formula & space group & functional & largest local moment [μ_B] & saturation magnetic polarisation Js [T] & unsigned degree of spin polarisation at EF [%] \\
\hline
orthorhombic PaNpCo2 & P222_1, orthorhombic & DFT-r2SCAN & 2.60 & 0.00 & 0.0 \\